Crystal  Symmetry  Case  Functional  Remark  Result
C2 Cr3 Ga1  P63/mmc, no. 194  -0.5% uniaxial strain along [11-20]  HSEsol  -  net moment 0.99 μB/atom
C7H6N4Te3  P-1, no. 2  -  r2SCAN+D4  -  hole mass (harmonic mean over directions) 1.559 m_e
Co3 La2 Mn1 P4  P-4m2, no. 115  -  HISS  -  volume 14.7 Å³/atom
PtN2  Pa-3  -0.5% biaxial strain in the (111) plane  PBEsol  -  calculated band gap 1.62 eV
NiAs-type ScTe  -  -1.6% uniaxial strain along [11-20]  HSE06  -  density of states within about 0.2 eV of the Fermi level 0.497 states/eV per atom; mean Fermi velocity 5.047 10⁵ m/s
Co5NiTe8  F-43m  -  r2SCAN  -  calculated band gap 0.00 eV
Cd1 Hg1 Se1 Te1  Fmm2, no. 42  -  r2SCAN  -  volume 32.2 Å³/atom
C2 O4 Sn1  C2/c, no. 15  -1% biaxial strain in the (001) plane  rev-vdW-DF2  doubtful  hole mass (harmonic mean over directions) 1.372 m_e